Calculated properties

r²SCAN gives Al migration by the interstitial mechanism in cubic BAs in F-43m (path: the lowest for long-range travel, charge +3) (remark: not checked against measurements) a migration energy barrier of 2.11 eV, a ΔVm (> 0 if the migration barrier rises under compression) of 4.5 Å³, a dE_m/dε for in-plane biaxial strain, (001) plane (ε > 0 in tension) of -60 meV/%, a smallest signed change in migration barrier per unit tensile strain over all orientations, uniaxial stress along [110] of -59 meV/% and a max. dE_m/dε over orientations (uniaxial stress ∥ [110], tensile ε > 0) of 0 meV/%.

optB86b-vdW on r²SCAN geometries gives Li diffusion via vacancies in Ni2Al3 in P-3m1, No. 164 (substituting for Al, as a complex with a vacant Al site) (remark: not checked against measurements; an upper bound; activation energies built on it missed their lab check) a migration energy in the (001) plane of 0.75 eV, an upper bound on the migration barrier for three-dimensional diffusion of 1.06 eV and a maximum saddle-point energy of the dopant-moving jumps, with the lowest dopant–vacancy pair as zero of 0.22 eV.

r²SCAN predicts that Sc migration by the vacancy mechanism in θ-Al2O3 in C2/m (path: the lowest for long-range travel along one line, on Al's site, paired with a vacancy of Al, charge -3) (remark: not checked against measurements) has a migration energy barrier of 2.54 eV.

r²SCAN gives diffusion of the W self-interstitial along the coincidence interface of tetragonal WSi2(110) with Ta-terminated WC-type TaN(0001) (4:9 heterointerface supercell, azimuthal angle 0.2°, misfit strain of 3.1% and 2.3% accommodated in TaN) (remark: this method missed its lab check; an idealized interface; may depend on the cell's width; the defect's lowest form includes an antisite, and might come apart; a path might leave an antisite behind) an Em along [-111] of 3.24 eV, a migration energy in the plane, orthogonal to [-111] of 3.24 eV, a minimum migration barrier over directions, relative to the bulk value of 1.59 eV and a migration barrier in the easiest direction minus the bulk's, plus the segregation energy of -3.00 eV.

r²SCAN predicts that Ni migration by the interstitial mechanism in wurtzite BeO in P63mc (path: the lowest for long-range travel within one plane, charge 0) (remark: not checked against measurements) has a migration energy barrier of 0.46 eV.

r²SCAN predicts that diffusion of the Co self-interstitial along the coincidence interface of Si-terminated CoSi2(111) with bcc Ta(110) (5:8 interface supercell, azimuthal rotation 24.7°, misfit strain of 0.5% and -1.5% taken up by Ta) (remark: this method missed its lab check; an idealized interface) has an Em along [-101] of 2.73 eV, an Em along [1-21] of 2.73 eV, a minimum migration barrier over directions, relative to the bulk value of 0.03 eV and a migration barrier in the easiest direction minus the bulk's, plus the segregation energy of 0.25 eV.

optB86b-vdW on r²SCAN geometries gives Ta migration by the interstitial mechanism in W2C in P-31m (remark: not checked against measurements) an Em along [001] of 1.80 eV, an activation energy for migration in three dimensions of 1.85 eV, a highest saddle-point energy along the Ta diffusion path relative to bulk Ta of 6.94 eV, a relative energy of the true interstitial configuration, referenced to the most stable configuration with the atom on a host site of 0.74 eV and a migration barrier for purely interstitial diffusion, without occupying a host lattice site of 1.11 eV.

RPBE on r²SCAN geometries predicts that Pd migration by the vacancy mechanism in RuAl in Pm-3m (starting from Pd on Al's site and a vacancy of Al, whose lowest pair has Pd moved to Ru's site) (remark: not checked against measurements; a structure wasn't relaxed in its final electronic state; a lower, disordered structure isn't counted; an upper bound; activation energies built on it missed their lab check) has an activation energy for migration in three dimensions of 2.97 eV and a maximum saddle-point energy of the dopant-moving jumps, with the lowest dopant–vacancy pair as zero of 1.01 eV.

PBEsol predicts that Pt migration by the interstitial mechanism in HfSiO4 in I41/amd (path: the lowest for long-range travel along one line, charge +2) (remark: not checked against measurements) has a migration energy barrier of 1.07 eV, a ΔVm (> 0 if the migration barrier rises under compression) of 0.2 Å³, a dE_m/dε for in-plane biaxial strain, (001) plane (ε > 0 in tension) of -37 meV/% and a strain coefficient of the migration energy under uniaxial tension along [100] of -18 meV/%.

RPBE on r²SCAN geometries gives K migration by the vacancy mechanism in Ru in P63/mmc (on Ru's site, paired with a vacancy of Ru) (remark: not checked against measurements) an activation energy for migration in three dimensions of 2.45 eV, a maximum saddle-point energy of the dopant-moving jumps, with the lowest dopant–vacancy pair as zero of 2.45 eV and an impurity–vacancy binding energy (positive if attractive) of 1.48 eV.

RPBE predicts that diffusion of the pair of substitutional Mg and a vacancy on Ti sites in bulk C54 TiSi2 (remark: not checked against measurements) has an activation energy for migration of 3.72 eV.

RPBE on r²SCAN geometries predicts that Si migration by the interstitial mechanism in ZrC in Fm-3m (remark: not checked against measurements) has an activation energy for migration in three dimensions of 2.10 eV and a highest saddle-point energy along the Si diffusion path relative to bulk Si of 6.89 eV.